First-principles data

According to GGA-PBEsol, anatase TiO2 ((112) film at +1% biaxial strain, space group C2/c, the ideal anatase cell's axes a ≤ b, single domain at 0 K and fixed strain) (remark: the same calculation in r2SCAN+rVV10 missed its lab check) has an effective out-of-plane k value over ±1 MV/cm of 53.4, a P(1 MV/cm) − P(0) along the film normal of 4.64 μC/cm2 and a dielectric energy storage density under a field of 1 MV/cm perpendicular to the film of 2.32 J/cm³. At the r²SCAN+rVV10 with PBEsol's Born charges and ε∞ level, (Y, Al) co-substituted perovskite CaTiO3 (1 Y on Ca sites and 1 Al on Ti sites per 8 formula units) (single quasirandom supercell, lattice fixed at its zero-stress parameters, P1 symmetry, a ≤ b ≤ c in pseudocubic notation, single-domain state at 0 K) (remark: this method missed its lab check; the cell is polar, so this may be a frozen ferroelectric's response; r2SCAN+rVV10 overestimates undoped CaTiO3's permittivity) shows an a-axis large-signal dielectric constant κ for a ±1 MV/cm field swing of 103, a dielectric polarisation induced along a by a 1 MV cm⁻¹ field in the lower-permittivity sense of 8.81 μC/cm2, a dielectric energy density under 1 MV/cm applied in the less polarizable sense along a of 3.88 J/cm³, an induced polarization P_ind (1 MV/cm, E ∥ a, softer sense) of 9.31 μC/cm2 and an energy-storage density W at E = 1 MV/cm (E ∥ a, softer sense) of 4.02 J/cm³. At the GGA-PBEsol level, perovskite SrTiO3 ((001) film clamped to the lattice of SrNbO3, space group Ima2, pseudocubic axes a ≤ b, single domain at 0 K and fixed strain) (remark: the same calculation in r2SCAN+rVV10 missed its lab check; the cell is polar, so this may be a frozen ferroelectric's response; omits the quantum motion that keeps real SrTiO3 non-polar) shows an effective out-of-plane k value over ±1 MV/cm of 68.1, a P(1 MV/cm) − P(0) along the film normal of 5.94 μC/cm2 and a dielectric energy storage density under a field of 1 MV/cm perpendicular to the film of 2.93 J/cm³. According to GGA-PBEsol, perovskite BaTiO3 with 6 Ti replaced by Sn in a supercell of 8 formula units (single stress-free SQS, space group P4mm, pseudocubic axes a ≤ b ≤ c, single-domain response at 0 K and constant strain) (remark: not checked against measurements) has a relative permittivity εr in the b direction from the D–E chord between ±1 MV/cm of 29.4, an induced polarisation along the b axis at 1 MV/cm of 2.51 μC/cm2 and a Wst (1 MV/cm, E ∥ b) of 1.25 J/cm³. At the r²SCAN+rVV10 with PBEsol's Born charges and ε∞ level, a (100) superlattice of rutile TiO2 and SiO2 (2 and 1 cation planes in turn, stress-free, space group Pnnm, the ideal rutile cell's axes, single domain at 0 K and fixed strain) (remark: this method missed its lab check; undoped rutile TiO2 comes out much too soft) shows an out-of-plane εr between E = ±1 MV/cm of 31.5, an electric-field-induced polarisation along the stacking direction at 1 MV/cm of 2.70 μC/cm2 and an out-of-plane ESD at 1 MV/cm of 1.36 J/cm³. According to r²SCAN+rVV10 with PBEsol's Born charges and ε∞, PrScO3 with the perovskite structure (Pnma symmetry, zero-stress reference cell, pseudo-cubic basis c ≥ b ≥ a, single domain, fixed-cell response at 0 K) (remark: not checked against measurements) has a differential permittivity along c averaged over fields from −1 to +1 MV/cm of 24.3, an electric-field-induced polarisation in the c direction at 1 MV/cm of 2.06 μC/cm2 and a stored energy density at 1 MV/cm along the c axis of 1.03 J/cm³. According to GGA-PBEsol, perovskite BaTiO3 with 5 Ti replaced by Sn in a supercell of 8 formula units (one quasi-random cell, stress-free, space group Amm2, pseudocubic axes a ≤ b ≤ c, single domain at 0 K and fixed strain) (remark: not checked against measurements) has an a-axis large-signal dielectric constant κ for a ±1 MV/cm field swing of 30.2, a field-induced polarization along a at 1 MV/cm of 2.58 μC/cm2 and an energy stored per unit volume at 1 MV/cm in the a direction of 1.29 J/cm³. According to LDA, erbium- and fluorine-doped TiO2 anatase (1 Er in place of titanium and 1 F in place of oxygen in 8 formula units) (minimum-energy arrangement among those tried, cell and ions relaxed to zero stress, Cm, a ≤ b along the undistorted anatase axes, single-domain state, fixed cell, 0 K) (remark: the same calculation in r2SCAN+rVV10 missed its lab check; functionals disagree on whether it's polar; the cell is polar, so this may be a frozen ferroelectric's response) has a relative permittivity εr in the b direction from the D–E chord between ±1 MV/cm of 78.2, an induced polarisation along the b axis at 1 MV/cm of 6.83 μC/cm2 and a Wst (1 MV/cm, E ∥ b) of 3.24 J/cm³.